Computed values

Sc<sub>2</sub>RuCd<sub>2</sub> [I4/mmm, No. 139] | rev-vdW-DF2 | enthalpy of formation -0.4 eV per atom
Mo<sub>2</sub>PtCo [Pmm2, No. 25] | r²SCAN | enthalpy of formation -0.1 eV per atom
MgHfAg<sub>4</sub> [Cmmm, No. 65] | PBEsol | enthalpy of formation -0.1 eV per atom
Ag<sub>2</sub>HgSnSe<sub>3</sub>S [Cm, No. 8] | PET-OMAD-S+D3(BJ) (machine-learned potential) | enthalpy of formation -0.2 eV per atom
Ca<sub>6</sub>Si<sub>2</sub>SO [C2/m, No. 12] | PBEsol | enthalpy of formation -1.3 eV per atom
wurtzite BeTe | RPA@r2SCAN | enthalpy of formation -0.6 eV per atom
In4NP2As [Pmm2] | PET-OMAD-S (machine-learned potential) | enthalpy of formation 0.0 eV per atom
Ti<sub>2</sub>CO [R3m, No. 160] | r²SCAN | enthalpy of formation -1.9 eV per atom
MoAlC [P4/nmm] | RPA@r2SCAN | enthalpy of formation 0.1 eV per atom
CsTlCuAgBr<sub>3</sub>Cl [P1, No. 1] | SOGGA (remark: doubtful: it includes the strain energy of another functional's geometry) | enthalpy of formation -0.8 eV per atom
SrIrGe<sub>3</sub> [I4mm, No. 107] | r²SCAN | enthalpy of formation -0.6 eV per atom
TiAu<sub>2</sub>Zn [Fm-3m, No. 225] | rev-vdW-DF2 (remark: doubtful: it includes the strain energy of another functional's geometry) | enthalpy of formation -0.4 eV per atom
Rb3TeO3F3 [R3] | SevenNet-l3i5 (machine-learned potential) | enthalpy of formation -2.0 eV per atom
Ti<sub>2</sub>RhPtSi<sub>2</sub> [P-6m2, No. 187] | HSE06 | enthalpy of formation -1.0 eV per atom
ZrTaSnSe<sub>6</sub> [P3m1, No. 156] | LDA | enthalpy of formation -0.8 eV per atom
NbNi<sub>2</sub>Si<sub>3</sub> [P-4m2, No. 115] | SevenNet-l3i5 (machine-learned potential) | enthalpy of formation -0.4 eV per atom
NaLi2AgI4 [I-42m] | optB88-vdW | enthalpy of formation -1.3 eV per atom
RuSn<sub>2</sub> [I4/mcm, No. 140] | r2SCAN+D3(BJ) | enthalpy of formation -0.1 eV per atom
Nb<sub>2</sub>CSb MAX phase [P6<sub>3</sub>/mmc, No. 194] | r²SCAN | enthalpy of formation -0.5 eV per atom
ZrTiGe [I4/mmm, No. 139] | r²SCAN | enthalpy of formation -0.8 eV per atom
SrMgCu<sub>2</sub>Zn<sub>2</sub> [P-3m1, No. 164] | r²SCAN | enthalpy of formation -0.2 eV per atom
MgHfIrTl [F-43m, No. 216] | rSCAN | enthalpy of formation -0.3 eV per atom
ferroelectric LiNbO3 [R3c] | HSE06 | enthalpy of formation -2.7 eV per atom [lab value: formation enthalpy = -1338 kJ/mol]
CoAl<sub>2</sub> [Fm-3m, No. 225] | SCAN | enthalpy of formation -0.3 eV per atom
CaAl<sub>2</sub>S<sub>4</sub> [I422, No. 97] | PBEsol | enthalpy of formation -1.4 eV per atom
WRuRhPt [Pmmm, No. 47] | r2SCAN-L | enthalpy of formation -0.2 eV per atom
WCo<sub>2</sub>Cu [I4/mmm, No. 139] | MACE-MPA-0 (machine-learned potential) | enthalpy of formation 0.1 eV per atom
WNi<sub>2</sub>Au [P4/mmm, No. 123] | HSE06 (remark: doubtful: it includes the strain energy of another functional's geometry) | enthalpy of formation 0.2 eV per atom
LiTlZrF<sub>6</sub> [P312, No. 149] | r²SCAN | enthalpy of formation -3.4 eV per atom
η-Ti<sub>3</sub>N<sub>2</sub> [R-3m, No. 166] | r2SCAN+rVV10 | enthalpy of formation -1.4 eV per atom
Lu2ScSn3O6 [C2/m] | MACE-MPA-0 (machine-learned potential) | enthalpy of formation -2.6 eV per atom
GePb3C3Sn [Pmm2] | HSE06 (remark: doubtful: it includes the strain energy of another functional's geometry) | enthalpy of formation 1.2 eV per atom